Task: estimate the r²SCAN0 result for neutral antisite Mg on the Si sublattice (Mg_{Si}) in Ag₂MgSiS₄ (I4̄2m) (32 atoms/cell) (remark: doubtful).
Answer: net spin magnetisation per cell 2 Bohr magnetons

Q: What does r²SCAN give for a Nb-on-Ti substitution (Nb_{Ti}) in tantalum titanium carbide Ta₃Ti₂C₅ (R3̄m) (16.7% Nb doping)?
A: The lattice parameter a is 3.131 angstrom, the c is 38.23 angstrom, the average distance from the dopant site to its 6 nearest neighbors is 2.220 angstrom and the relative variation of the volume per atom is 0.651 %.

Q: What does r²SCAN give for a (010)-oriented film of iron cobalt boride FeCo₂B (~10 Å thick, outermost Co replaced by Ni)?
A: The work function is 4.42 eV.

Task: estimate the LDA result for a P-on-O substitution (P_{O}) in lithium oxide Li₂O (P4₂/mnm) (sublattice concentration 1/8) (remark: doubtful).
Answer: net spin magnetisation per cell 0.500 Bohr magnetons and largest local spin magnetic moment μ_spin 0.192 Bohr magnetons

Q: What does r²SCAN+D3(BJ) give for Zn3Ga5 (R-3m) (remark: doubtful)?
A: The N(E) within ~0.4 eV of EF is 0.310 states/eV per atom.

Task: estimate the HSE result for the (1 0 0) surface of lithium copper oxide Li₅CuO₄ (P1̄) (6.6 Å thin film).
Answer: theoretical lowest direct bandgap 3.017 eV

Task: estimate the r²SCAN result for the (1 1 0) surface of titanium molybdenum germanide TiMoGe₄ (F222) (8.5 Å thin film).
Answer: valence band maximum below the vacuum level 4.29 eV

Task: estimate the r²SCAN result for a Na-on-Nb substitution (Na_{Nb}) in A15 Nb₃Ge (Pm3̄n) (sublattice concentration 1/24).
Answer: ΔE_sub 2.15 eV